Simulation summary

At the PBE+D3(BJ) level, CdTe (+4.5% shear deformation between [110] and [001]) shows a strain energy per atom of 4.053 meV per atom and a σ_shear of 0.843 GPa.
At the r²SCAN level, antiperovskite Ca3SnO (Pm-3m) (+6.75% shear strain between [001] and [110]) shows a strain energy per atom of 17.77 meV per atom and a σ_shear of 3.745 GPa.
According to GFN1-xTB (tight binding), Bi6Te5Se (P3m1) (-1% biaxial strain parallel to (0001)) has a strain energy per atom of 1.001 meV per atom and an average of the two in-plane principal stresses (tension taken as positive) of -0.522 GPa.
According to PET-OMat-S (machine-learned potential), 14H-SiC (-1.5% biaxial strain parallel to (10-10)) has a strain energy per atom of 8.173 meV per atom and an average of the two in-plane principal stresses (tension taken as positive) of -8.480 GPa.
According to EAM (force field), tetrataenite (NiFe) (+5.4% shear deformation between [110] and [001]) has a strain energy per atom of 31.02 meV per atom and a σ_shear of 17.59 GPa.
According to PET-OMAD-S (machine-learned potential), TiO2 (Fd-3m) (+0.75% biaxial strain parallel to (001)) has a strain energy per atom of 0.517 meV per atom and an average of the two in-plane principal stresses (tension taken as positive) of 0.453 GPa.
At the DFT-LDA level, C (Fd-3m) (+3% biaxial strain in the (001) plane, other dimensions held) shows a strain energy per atom of 36.50 meV per atom and an average of the two in-plane principal stresses (tension taken as positive) of 33.29 GPa.
According to MACE-MPA-0 (machine-learned potential), HfZrO4 (C2/m) (-0.5% biaxial strain parallel to (010)) has a strain energy per atom of 0.640 meV per atom and an average of the two in-plane principal stresses (tension taken as positive) of -1.845 GPa.
At the GFN1-xTB (tight binding) level, spinel MgGa2O4 (Fd-3m) (+2% biaxial strain parallel to (001)) shows a strain energy per atom of 2.192 meV per atom and an average of the two in-plane principal stresses (tension taken as positive) of 1.543 GPa.
At the EAM (force field) level, Fe6CoPt (P4/mmm) (+1.6% biaxial strain in the (100) plane) shows a strain energy per atom of 6.554 meV per atom and an average of the two in-plane principal stresses (tension taken as positive) of 5.489 GPa.
According to PET-OMat-S (machine-learned potential), SnGe3 (P-3m1) (biaxially strained by +1.6% in the (0001) plane, cell otherwise fixed) has a strain energy per atom of 5.216 meV per atom and an average of the two in-plane principal stresses (tension taken as positive) of 1.873 GPa.
According to GGA-PBE, GaSb (under uniaxial strain of +1.6% in the [001] direction, other dimensions fixed) has a strain energy per atom of 1.703 meV per atom and an axial stress under uniaxial loading (tensile positive) of 1.130 GPa.
According to GGA-PBE, a nanosheet of TiSn2Se6 (-3% uniaxial strain along the shortest lattice vector) has a strain energy per atom of 6.854 meV per atom and a uniaxial membrane stress (negative in compression) of -1.831 N/m.
According to non-SCC DFTB (tight binding), SiO2 (P6_222) (+0.75% strain applied along the [1-100] axis) has a strain energy per atom of 0.284 meV per atom and an axial stress under uniaxial loading (tensile positive) of 0.938 GPa.
At the PET-OMAD-S+D3(BJ) (machine-learned potential) level, BiSb5Te6 (P3m1) (+2.4% biaxial strain in the (0001) plane, other dimensions held) shows a strain energy per atom of 10.02 meV per atom and an average of the two in-plane principal stresses (tension taken as positive) of 2.089 GPa.
At the MACE-MPA-0 (machine-learned potential) level, Cs6AuCuO2 (P-6m2) (biaxially strained by +1% in the (0001) plane, cell otherwise fixed) shows a strain energy per atom of 0.657 meV per atom and an average of the two in-plane principal stresses (tension taken as positive) of 0.254 GPa.
At the GGA-PBEsol level, NbP (I41md) (+2.25% biaxial strain in the (001) plane) shows a strain energy per atom of 18.04 meV per atom and an average of the two in-plane principal stresses (tension taken as positive) of 8.472 GPa.
According to GGA-PBE, Cu6TeSe5 (P3m1) (+2% biaxial strain parallel to (0001)) has a strain energy per atom of 4.882 meV per atom and an average of the two in-plane principal stresses (tension taken as positive) of 2.246 GPa.
According to CHGNet 0.3.0 (machine-learned potential), SiGeC14 (Imm2) (biaxially strained by +1.5% in the (100) plane, cell otherwise fixed) has a strain energy per atom of 8.113 meV per atom and an average of the two in-plane principal stresses (tension taken as positive) of 11.69 GPa.
According to DFT-LDA, Hf4SO7 (P1) (under uniaxial strain of +2% in the [010] direction, other dimensions fixed) has a strain energy per atom of 3.905 meV per atom and an axial stress under uniaxial loading (tensile positive) of 5.839 GPa.
According to r²SCAN, corundum-type Mg4Ta2O9 (+1.5% biaxial strain parallel to (11-20)) has a strain energy per atom of 4.238 meV per atom and an average of the two in-plane principal stresses (tension taken as positive) of 4.437 GPa.
At the GGA-PBE level, LaCuOSe (P4/nmm) (-1% biaxial strain parallel to (110)) shows a strain energy per atom of 1.658 meV per atom.
According to PET-OMat-S+D3(BJ) (machine-learned potential), TiSi2O6 (C222) (+1% strain applied along the [100] axis) has a strain energy per atom of 0.518 meV per atom and an axial stress under uniaxial loading (tensile positive) of 1.061 GPa.
At the PET-OMat-S (machine-learned potential) level, Ti2NbN3 (P-3m1) (biaxially strained by -1.5% in the (0001) plane, cell otherwise fixed) shows a strain energy per atom of 8.783 meV per atom and an average of the two in-plane principal stresses (tension taken as positive) of -9.726 GPa.